DFT results

Compound  Symmetry  Theory  Result  observed
triclinic C₁₁H₁₁N₃O₇  P-1, no. 2  r2SCAN+rVV10 shifted to the HSE06 gap  direct-transition absorption onset at α = 1 × 10⁴ cm⁻¹ 4.40 eV; calculated absorption onset relative to the band gap 0.53 eV; direct-transition absorption onset at α = 10 × 10⁴ cm⁻¹ 4.83 eV; direct contribution to the absorption coefficient at 589 nm 0.00 per μm; η_max of an ideal 0.5 μm thick solar cell (direct transitions only) 0.0 %  -
RbAg3Cd(CN)6  P312  r2SCAN  per-atom electron population of the occupied C(2p) states 2.5; C 2p-band center vs. VBM (occupied states) -3.31 eV; per-atom electron population of the occupied N(2p) states 3.7; N 2p-band center vs. VBM (occupied states) -3.31 eV  -
Sm-type elemental gadolinium  -  r2SCAN  magnetization M 0.00 μB per atom  Gd (P63/mmc): saturation moment per atom 7.63 μB (0 K)
orthorhombic Zn₃LaAs₃  Ama2, no. 40  r2SCAN  ⟨q_Bader⟩(La) 1.64 e; ⟨q_Bader⟩(Zn) 0.57 e; ⟨q_Bader⟩(As) -1.11 e  -